Computed values

Crystal; Space group; Case; Theory; Remark; Result; lab value
hexagonal BaZrSe3; P63/mmc; -; r2SCAN+rVV10; -; E_f -1.89 eV atom⁻¹; -
(001)-oriented tetragonal CsAgSe surface; P4/nmm, tetragonal; -; r2SCAN+rVV10; -; E_surf 0.19 J/m^2; -
(02-21)-oriented rhombohedral La2TiNbO3N3 surface; R3, rhombohedral; -; r2SCAN meta-GGA; -; E_surf 1.41 J/m^2; -
orthorhombic FeGa2N3; Cmc21, orthorhombic; -; r2SCAN meta-GGA; -; "density ρ 5.77 g cm⁻³; energy above the lowest-energy combination of other phases 40 meV/atom; cohesive energy per atom 4.56 eV atom⁻¹"; -
Li4RhH5; I4/m; -; r2SCAN meta-GGA; -; "density ρ 2.84 g cm⁻³; energy above the lowest-energy combination of other phases 23 meV/atom; cohesive energy per atom 2.80 eV atom⁻¹; N(E_F) 0.14 per eV per atom"; Li4RhH5 (orthorhombic, Cmcm): density 2.895 g/cm³ (single crystal, X-ray density from unit cell, single-crystal X-ray diffraction)
NaAgI2; P4/mmm; element: Ag; r2SCAN+rVV10, harmonic; -; "min. optical phonon freq. at Γ (DFT-r2SCAN, neg. if imag.) 27 cm-1; r2SCAN maximum zone-center phonon frequency without the nonanalytic correction 164 cm-1; lowest cell-doubling phonon frequency (r2SCAN, negative if imaginary) -22 cm-1; r²SCAN minimum phonon frequency (negative if imaginary, otherwise set to 0) -22 cm-1; max. phonon freq. (r2SCAN) 181 cm-1"; -
SmS2; Immm; -; r2SCAN meta-GGA; -; density ρ 4.92 g cm⁻³; SmS2 (cubic): density 5.66 g/cm³
trigonal Pb2ZnCoGe2O8; P3, trigonal; -; r2SCAN+U; the magnetic order is undecided; "largest site-resolved magnetic moment 2.50 μB; saturation magnetization 0.16 T; magnetic energy difference ΔE = E_other − E_FM (lowest-energy other order) 0.0 meV per magnetic atom"; -